WCr intermetallic (space group P4/nmm), (001) face, film 18.0 angstroms in thickness
functional: HSE12s
workfunction: 4.3 eV